Computed values

[PBEsol] hexagonal MoAl2 (P6_422, #181) (remark: doubtful: the cell is unstable against strain in DFT): elastic constant C11 = 258.8 GPa, elastic constant C12 = 98.87 GPa, elastic constant C13 = 81.24 GPa, elastic constant C33 = 354.9 GPa, elastic constant C44 = -95.05 GPa
[PET-OMat-S (machine-learned potential)] tetragonal PbMg4Se2Te3 (I-4m2, #119): elastic constant C11 = 51.32 GPa, elastic constant C12 = 21.32 GPa, elastic constant C13 = 30.60 GPa, elastic constant C33 = 46.07 GPa, elastic constant C44 = -57.25 GPa
[SOGGA] trigonal Sr3Li2Zn2Sb4 (P-3m1, #164): elastic constant C11 = 87.33 GPa, elastic constant C12 = 21.38 GPa, elastic constant C13 = 25.29 GPa, elastic constant C33 = 57.47 GPa, elastic constant C44 = 0.58 GPa
[r²SCAN] cubic Mg2Ga6N (Fm-3m, #225): elastic constant C11 = 32.69 GPa, elastic constant C12 = 52.39 GPa, elastic constant C44 = -6.44 GPa
[PBEsol] β-hafnium (remark: doubtful: the cell is unstable against strain in DFT): elastic constant C11 = 83.58 GPa, elastic constant C12 = 119.6 GPa, elastic constant C44 = 52.06 GPa
[PBEsol] Lu2PBi (P4/nmm) (remark: doubtful: the cell is unstable against strain in DFT): elastic constant C11 = -140.2 GPa, elastic constant C12 = 254.8 GPa, elastic constant C13 = 33.56 GPa, elastic constant C33 = 87.30 GPa, elastic constant C44 = 4.67 GPa
[r²SCAN] tetragonal magnesium molybdate (I4_1/a, #88): elastic constant C11 = 196.9 GPa, elastic constant C12 = 89.58 GPa, elastic constant C13 = 79.32 GPa, elastic constant C33 = 116.2 GPa, elastic constant C44 = 14.02 GPa
[PET-OMat-S (machine-learned potential)] cubic TiCoCuIr (F-43m, #216) (remark: doubtful: the cell is unstable against strain in DFT): elastic constant C11 = 142.3 GPa, elastic constant C12 = 217.6 GPa, elastic constant C44 = 100.6 GPa
[SevenNet-0 (machine-learned potential)] tetragonal HfNbMn2 (P4/mmm, #123): elastic constant C11 = 298.5 GPa, elastic constant C12 = 150.0 GPa, elastic constant C13 = 136.6 GPa, elastic constant C33 = 291.1 GPa, elastic constant C44 = 0.67 GPa
[PET-OMat-S (machine-learned potential)] ZnAg2Mn2O6 (R-3): elastic constant C11 = 206.5 GPa, elastic constant C12 = 82.57 GPa, elastic constant C13 = 57.27 GPa, elastic constant C33 = 148.9 GPa, elastic constant C44 = -13.85 GPa
[EAM (force field)] cubic AuCu (Pm-3m, #221), at the lattice parameters of PdCu: elastic constant C11 = 159.9 GPa, elastic constant C12 = 160.1 GPa, elastic constant C44 = 87.31 GPa
[vdW-DF-C09] cubic Hg2CaGe (Fm-3m, #225) (remark: doubtful: the cell is unstable against strain in DFT): elastic constant C11 = 57.73 GPa, elastic constant C12 = 62.92 GPa, elastic constant C44 = -2.24 GPa
[SevenNet-0 (machine-learned potential)] FeIrPtGa (F-43m) (remark: doubtful: the cell is unstable against strain in DFT): elastic constant C11 = 151.9 GPa, elastic constant C12 = 221.3 GPa, elastic constant C44 = -117.3 GPa
[PET-OMat-S (machine-learned potential)] CoAu5In2Bi2 (P3m1): elastic constant C11 = 83.17 GPa, elastic constant C12 = 72.85 GPa, elastic constant C13 = 61.08 GPa, elastic constant C33 = 75.52 GPa, elastic constant C44 = 12.30 GPa
[HSE06] C15 PuNi2 (remark: doubtful: the cell is unstable against strain in DFT): elastic constant C11 = 187.4 GPa, elastic constant C12 = 97.94 GPa, elastic constant C44 = -16.24 GPa
[PET-OMat-S (machine-learned potential)] cubic Ti2Cu6B (Fm-3m, #225): elastic constant C11 = 165.4 GPa, elastic constant C12 = 120.1 GPa, elastic constant C44 = -98.47 GPa